Simulation summary

1. Ta segregated to a substitutional site at the Σ5 (210)[001] STGB in fcc Cu, one Ta atom per 0.14 nm² of GB area, tension normal to the GB at 0 K, lateral lattice parameters fixed, 30-site bicrystal, minimum width 3.6 Å, GB spacing 12 Å: RPBE (remark: not checked against measurements; usually a few % past an instability) ideal tensile strength σ$_{max}$ (peak normal stress) 16.4 GPa
2. GaAs (gallium arsenide) (F$\bar{4}$3m), ordered Bi-for-As substitution (1 per 8 As sites), Ga$_{8}$As$_{7}$Bi (F$\bar{4}$3m), uncharged cell, stretched in the [111] direction with all other strains free to relax: DFT-r2SCAN (remark: not checked against measurements; earlier instabilities weren't tested) ideal tensile strength (ITS, first local maximum in true stress) 11.4 GPa, critical engineering strain ε$_{c}$ at peak tensile stress 15 %, relative change in theoretical tensile strength σ$_{th}$ vs. the pure host -13.0 %